Computed values

initially bare Si(100), with buckled dimers (p(2×2)), then modified (added F: 8.5 per nm²), recoil ejection of F from the surface, kick along the outward normal to the F atom, which has 1 F-Si bond to the surface and is outermost, 1.18 nm² cell at 0 K by DFT-r2SCAN (remark: this method missed its lab check on differences between elements' cohesive energies) => energy cost of removing a neutral fluorine atom with all atomic positions fixed 5.74 eV